Calculated properties

When the (11-20) surface plane of AgCu<sub>3</sub>Ni<sub>2</sub>Sn<sub>2</sub> intermetallic (space group R-3m) (8.6-Å-thick slab) is calculated with HSE06, the calculated bandgap is 0.00 eV. We ran TASK on the (100) surface of Sr2HgAsSb (space group Cmc21) (6.9 Å film) and found that its calculated bandgap is 1.90 eV. When NiSeS<sub>5</sub>F<sub>2</sub> (space group P1) is calculated with HSE06, the calculated bandgap is 2.37 eV. When the (110) surface plane of CaAuInGa intermetallic (space group C2/m) (8.2-Å-thick slab) is calculated with HSEsol+SOC, the calculated bandgap is 0.00 eV.